r2SCAN+rVV10 gives SiF4 on a suspended single layer of MoS2 (non-dissociative adsorption, θ = 0.72 nm⁻²) a shortest nonbonded distance from Si of the adsorbed species to S of the substrate surface of 3.46 Å and a largest change in Si–F bond distance upon adsorption of 0.002 Å.